{"formula": "MoAu3", "sg": "I4/mmm", "xc": "DFT (r2SCAN)", "D(E) averaged from about 0.4 eV below to about 0.4 eV above E_F [states/eV per atom]": 0.692, "DOS spin polarization near E_F [%]": 26.69, "maximum local spin moment [Bohr magnetons]": 2.292}
{"formula": "Ti4CrWAl2Ga2", "sg": "Pm", "case": "4/4 superlattice", "xc": "DFT (LDA)", "D(E) averaged from about 0.4 eV below to about 0.4 eV above E_F [states/eV per atom]": 0.725, "DOS spin polarization near E_F [%]": -16.93}
{"formula": "A15 Ti3Pt", "xc": "v2-sregTM", "D(E) averaged from about 0.4 eV below to about 0.4 eV above E_F [states/eV per atom]": 1.232}
{"formula": "InSn", "sg": "P-3m1", "case": "4 + 4 superlattice", "xc": "DFT (LDA)", "D(E) averaged from about 0.4 eV below to about 0.4 eV above E_F [states/eV per atom]": 0.502}
{"formula": "YPtSi2", "sg": "Cmcm", "xc": "DFT (r2SCAN)", "D(E) averaged from about 0.4 eV below to about 0.4 eV above E_F [states/eV per atom]": 0.296}
{"formula": "Y4Ru2Zn2BC", "sg": "Pmma", "case": "2/2 superlattice", "xc": "r²SCAN+SOC", "D(E) averaged from about 0.4 eV below to about 0.4 eV above E_F [states/eV per atom]": 0.433}
{"formula": "Sr2MgZnN", "sg": "P4/mmm", "xc": "HSE12", "D(E) averaged from about 0.4 eV below to about 0.4 eV above E_F [states/eV per atom]": 0.542}
{"formula": "L12 Ni3Mn", "measured": "ordered moment = 3.2 μB (for Mn, ordered alloy)", "xc": "optPBE-vdW", "D(E) averaged from about 0.4 eV below to about 0.4 eV above E_F [states/eV per atom]": 1.117, "DOS spin polarization near E_F [%]": 18.48, "maximum local spin moment [Bohr magnetons]": 3.070}
{"formula": "ZrHfCrSe", "sg": "Amm2", "case": "1/1 superlattice", "xc": "BEEF-vdW", "D(E) averaged from about 0.4 eV below to about 0.4 eV above E_F [states/eV per atom]": 0.733}
{"formula": "Cu3Ag3Al2", "sg": "P2_1/m", "case": "2/2 superlattice", "xc": "OFR2", "D(E) averaged from about 0.4 eV below to about 0.4 eV above E_F [states/eV per atom]": 0.299}
{"formula": "NbSeS", "sg": "P3m1", "case": "1/1 superlattice", "xc": "GFN1-xTB (tight binding)", "D(E) averaged from about 0.4 eV below to about 0.4 eV above E_F [states/eV per atom]": 0.985}
{"formula": "CaRu2Ni3", "sg": "P6/mmm", "xc": "DFT (r2SCAN)", "D(E) averaged from about 0.4 eV below to about 0.4 eV above E_F [states/eV per atom]": 0.939, "DOS spin polarization near E_F [%]": -32.11, "maximum local spin moment [Bohr magnetons]": 1.483}
{"formula": "CeAuSi", "sg": "P63mc", "xc": "DFT-PBEsol", "D(E) averaged from about 0.4 eV below to about 0.4 eV above E_F [states/eV per atom]": 3.033, "DOS spin polarization near E_F [%]": 53.33, "maximum local spin moment [Bohr magnetons]": 0.659}
{"formula": "CdHgSn2Se2", "sg": "Pccm", "case": "1/1 superlattice", "xc": "hybrid DFT (HSE06)", "remark": "doubtful", "D(E) averaged from about 0.4 eV below to about 0.4 eV above E_F [states/eV per atom]": 0.133}
{"formula": "CdZn2Bi2", "sg": "P-3m1", "xc": "r²SCAN-L", "D(E) averaged from about 0.4 eV below to about 0.4 eV above E_F [states/eV per atom]": 0.332}
{"formula": "TiNb", "sg": "P-6m2", "case": "3/3 superlattice", "xc": "hybrid DFT (HSE06)", "D(E) averaged from about 0.4 eV below to about 0.4 eV above E_F [states/eV per atom]": 0.940}
{"formula": "NbMoNi6", "sg": "P-3m1", "case": "2/2 superlattice", "xc": "DFT (r2SCAN)", "D(E) averaged from about 0.4 eV below to about 0.4 eV above E_F [states/eV per atom]": 0.752}
{"formula": "Hf3Ti3Al2", "sg": "P2_1/m", "case": "2/2 superlattice", "xc": "DFT (r2SCAN)", "D(E) averaged from about 0.4 eV below to about 0.4 eV above E_F [states/eV per atom]": 0.839}
{"formula": "Mn2FeIr2CoAlGa", "sg": "P-4m2", "case": "2/2 superlattice", "xc": "DFT (r2SCAN)", "remark": "doubtful: the cell's symmetry or starting geometry may have kept it from a lower structure", "D(E) averaged from about 0.4 eV below to about 0.4 eV above E_F [states/eV per atom]": 0.553, "DOS spin polarization near E_F [%]": -5.35}
{"formula": "CaPtSi", "sg": "P4/nmm", "xc": "DFT-PBEsol", "D(E) averaged from about 0.4 eV below to about 0.4 eV above E_F [states/eV per atom]": 0.610}
{"formula": "ThSi2-type USi2", "xc": "WC", "D(E) averaged from about 0.4 eV below to about 0.4 eV above E_F [states/eV per atom]": 2.006}
{"formula": "CrFeGe2", "sg": "Fm-3m", "xc": "MS-PBEl", "remark": "doubtful", "D(E) averaged from about 0.4 eV below to about 0.4 eV above E_F [states/eV per atom]": 0.665, "DOS spin polarization near E_F [%]": -67.92, "maximum local spin moment [Bohr magnetons]": 2.909}
{"formula": "Zr2Co", "sg": "I4/mmm", "xc": "WC", "D(E) averaged from about 0.4 eV below to about 0.4 eV above E_F [states/eV per atom]": 1.154, "DOS spin polarization near E_F [%]": -9.87, "maximum local spin moment [Bohr magnetons]": 0.815}
{"formula": "Mo2B3", "sg": "Cmcm", "xc": "DFT-PBEsol", "D(E) averaged from about 0.4 eV below to about 0.4 eV above E_F [states/eV per atom]": 0.423}